Computed values

Cr2SnV3(PO4)6 (P1), 119Sn Mössbauer spectrum
functional: r²SCAN
isomer shift (IS) at the Sn site relative to CaSnO₃ or SnO₂: -0.23 mm/s
quadrupole splitting (QS) at the Sn site: 0.38 mm/s
principal component of the electric field gradient at the tin site: -4.37 ×10²¹ V/m²
Sn quadrupolar asymmetry parameter ηQ: 0.59

triclinic RbKSnSe₂S (P-1, #2), 119Sn Mössbauer parameters
functional: r2SCAN+rVV10
isomer shift (IS) at the Sn site relative to CaSnO₃ or SnO₂: 1.41 mm/s
quadrupole splitting (QS) at the Sn site: -1.14 mm/s
principal component of the electric field gradient at the tin site: 12.1 ×10²¹ V/m²
Sn quadrupolar asymmetry parameter ηQ: 0.95

hexagonal Zr₅Sn₃Sb (P6₃/mcm, #193), 119Sn Mössbauer parameters
functional: r²SCAN
isomer shift (IS) at the Sn site relative to CaSnO₃ or SnO₂: 1.70 mm/s
quadrupole splitting (QS) at the Sn site: -0.69 mm/s
principal component of the electric field gradient at the tin site: 7.45 ×10²¹ V/m²
Sn quadrupolar asymmetry parameter ηQ: 0.85

hexagonal YV₆Sn₂Ge₄ (P6/mmm, #191), 119Sn Mössbauer parameters
functional: r²SCAN
isomer shift (IS) at the Sn site relative to CaSnO₃ or SnO₂: 1.90 mm/s
quadrupole splitting (QS) at the Sn site: 2.02 mm/s
principal component of the electric field gradient at the tin site: -24.4 ×10²¹ V/m²
Sn quadrupolar asymmetry parameter ηQ: 0.00

monoclinic Sr₂Pd₆GaSn (C2/m, #12), 119Sn Mössbauer parameters
functional: r²SCAN
isomer shift (IS) at the Sn site relative to CaSnO₃ or SnO₂: 1.73 mm/s
quadrupole splitting (QS) at the Sn site: 1.81 mm/s
principal component of the electric field gradient at the tin site: -21.8 ×10²¹ V/m²
Sn quadrupolar asymmetry parameter ηQ: 0.06

hexagonal MgNi₂Sn (P6₃/mmc, #194), 119Sn Mössbauer parameters
functional: r²SCAN
isomer shift (IS) at the Sn site relative to CaSnO₃ or SnO₂: 1.38 mm/s
quadrupole splitting (QS) at the Sn site: 1.04 mm/s
principal component of the electric field gradient at the tin site: -12.6 ×10²¹ V/m²
Sn quadrupolar asymmetry parameter ηQ: 0.00

monoclinic HfPd₈Sn₂ (C2/m, #12), 119Sn Mössbauer parameters
functional: r²SCAN
isomer shift (IS) at the Sn site relative to CaSnO₃ or SnO₂: 1.61 mm/s
quadrupole splitting (QS) at the Sn site: -0.91 mm/s
principal component of the electric field gradient at the tin site: 9.88 ×10²¹ V/m²
Sn quadrupolar asymmetry parameter ηQ: 0.84

tetragonal SrPtSnSi₂ (I4mm, #107), 119Sn Mössbauer parameters
functional: r²SCAN
isomer shift (IS) at the Sn site relative to CaSnO₃ or SnO₂: 1.92 mm/s
quadrupole splitting (QS) at the Sn site: 0.73 mm/s
principal component of the electric field gradient at the tin site: -8.76 ×10²¹ V/m²
Sn quadrupolar asymmetry parameter ηQ: 0.00

hexagonal Hf₃Cu₄Sn₂ (P-62m, #189), 119Sn Mössbauer parameters
functional: r²SCAN
isomer shift (IS) at the Sn site relative to CaSnO₃ or SnO₂: 1.61 mm/s
quadrupole splitting (QS) at the Sn site: 0.60 mm/s
principal component of the electric field gradient at the tin site: -7.23 ×10²¹ V/m²
Sn quadrupolar asymmetry parameter ηQ: 0.00

orthorhombic Ba₂Rh₅Sn₄ (Fmmm, #69), 119Sn Mössbauer parameters
functional: r²SCAN
isomer shift (IS) at the Sn site relative to CaSnO₃ or SnO₂: 1.80 mm/s
quadrupole splitting (QS) at the Sn site: 1.42 mm/s
principal component of the electric field gradient at the tin site: -16.4 ×10²¹ V/m²
Sn quadrupolar asymmetry parameter ηQ: 0.52

cubic Zn₄GaSn (F-43m, #216), 119Sn Mössbauer parameters
functional: r²SCAN
isomer shift (IS) at the Sn site relative to CaSnO₃ or SnO₂: 2.81 mm/s
quadrupole splitting (QS) at the Sn site: 0.00 mm/s

CeMn2SnO6 (R3), 119Sn Mössbauer spectrum
functional: r²SCAN
isomer shift (IS) at the Sn site relative to CaSnO₃ or SnO₂: 0.19 mm/s
quadrupole splitting (QS) at the Sn site: -0.14 mm/s
principal component of the electric field gradient at the tin site: 1.64 ×10²¹ V/m²
Sn quadrupolar asymmetry parameter ηQ: 0.00

monoclinic Ba₃Au₂Sn₂ (C2/m, #12), 119Sn Mössbauer parameters
functional: r²SCAN
isomer shift (IS) at the Sn site relative to CaSnO₃ or SnO₂: 2.06 mm/s
quadrupole splitting (QS) at the Sn site: -0.96 mm/s
principal component of the electric field gradient at the tin site: 10.9 ×10²¹ V/m²
Sn quadrupolar asymmetry parameter ηQ: 0.58

tetragonal Sc₅Co₂Sn (I4/mcm, #140), 119Sn Mössbauer parameters
functional: r²SCAN
isomer shift (IS) at the Sn site relative to CaSnO₃ or SnO₂: 1.77 mm/s

tetragonal BaSn₂Te₄ (I422, #97), 119Sn Mössbauer parameters
functional: r2SCAN+rVV10
isomer shift (IS) at the Sn site relative to CaSnO₃ or SnO₂: 2.90 mm/s
quadrupole splitting (QS) at the Sn site: 0.26 mm/s
principal component of the electric field gradient at the tin site: -3.10 ×10²¹ V/m²
Sn quadrupolar asymmetry parameter ηQ: 0.33

tetragonal CaSnAs (P4/nmm, #129), 119Sn Mössbauer parameters
functional: r2SCAN+rVV10
isomer shift (IS) at the Sn site relative to CaSnO₃ or SnO₂: 2.30 mm/s
quadrupole splitting (QS) at the Sn site: 1.08 mm/s
principal component of the electric field gradient at the tin site: -13.1 ×10²¹ V/m²
Sn quadrupolar asymmetry parameter ηQ: 0.00

tetragonal Mg₄GaSn₂ (I4/mmm, #139), 119Sn Mössbauer parameters
functional: r²SCAN
isomer shift (IS) at the Sn site relative to CaSnO₃ or SnO₂: 2.18 mm/s
quadrupole splitting (QS) at the Sn site: 1.22 mm/s
principal component of the electric field gradient at the tin site: -14.6 ×10²¹ V/m²
Sn quadrupolar asymmetry parameter ηQ: 0.14

monoclinic Na₂CdSnSe₂S₂ (C2, #5), 119Sn Mössbauer parameters
functional: r2SCAN+rVV10
isomer shift (IS) at the Sn site relative to CaSnO₃ or SnO₂: 1.43 mm/s
quadrupole splitting (QS) at the Sn site: -0.59 mm/s
principal component of the electric field gradient at the tin site: 6.90 ×10²¹ V/m²
Sn quadrupolar asymmetry parameter ηQ: 0.38

Ga6SnTe10 (C2), 119Sn Mössbauer spectrum
functional: r2SCAN+rVV10
isomer shift (IS) at the Sn site relative to CaSnO₃ or SnO₂: 3.69 mm/s
quadrupole splitting (QS) at the Sn site: -0.25 mm/s
principal component of the electric field gradient at the tin site: 2.98 ×10²¹ V/m²
Sn quadrupolar asymmetry parameter ηQ: 0.22

monoclinic Sc₈Ag₂Sn (C2/m, #12), 119Sn Mössbauer parameters
functional: r²SCAN
isomer shift (IS) at the Sn site relative to CaSnO₃ or SnO₂: 1.66 mm/s
quadrupole splitting (QS) at the Sn site: -0.59 mm/s
principal component of the electric field gradient at the tin site: 6.28 ×10²¹ V/m²
Sn quadrupolar asymmetry parameter ηQ: 0.91

tetragonal Pt₄GaSn (P4/mmm, #123), 119Sn Mössbauer parameters
functional: r²SCAN
isomer shift (IS) at the Sn site relative to CaSnO₃ or SnO₂: 1.38 mm/s
quadrupole splitting (QS) at the Sn site: 0.78 mm/s
principal component of the electric field gradient at the tin site: -9.45 ×10²¹ V/m²
Sn quadrupolar asymmetry parameter ηQ: 0.00

rhombohedral YScPd₄Sn₂ (R-3m, #166), 119Sn Mössbauer parameters
functional: r²SCAN
isomer shift (IS) at the Sn site relative to CaSnO₃ or SnO₂: 1.50 mm/s
quadrupole splitting (QS) at the Sn site: -0.43 mm/s
principal component of the electric field gradient at the tin site: 5.22 ×10²¹ V/m²
Sn quadrupolar asymmetry parameter ηQ: 0.00

Sc3Cu4Sn2Si2 (Immm), 119Sn Mössbauer spectrum
functional: r²SCAN
isomer shift (IS) at the Sn site relative to CaSnO₃ or SnO₂: 1.79 mm/s
quadrupole splitting (QS) at the Sn site: -0.89 mm/s
principal component of the electric field gradient at the tin site: 10.2 ×10²¹ V/m²
Sn quadrupolar asymmetry parameter ηQ: 0.56

rhombohedral Ca₄Ag₂Sn (R-3m, #166), 119Sn Mössbauer parameters
functional: r²SCAN
isomer shift (IS) at the Sn site relative to CaSnO₃ or SnO₂: 1.98 mm/s
quadrupole splitting (QS) at the Sn site: 0.05 mm/s
principal component of the electric field gradient at the tin site: -0.63 ×10²¹ V/m²
Sn quadrupolar asymmetry parameter ηQ: 0.00